With r2SCAN meta-GGA, we obtain for monoclinic Sn₃Te₄ (C2/m, no. 12) a density of 6.25 g/cm^3, a decomposition energy (negative if stable) of 7 meV per atom, a cohesive energy of 2.90 eV/atom and a N(EF) of 0.51 per eV per atom.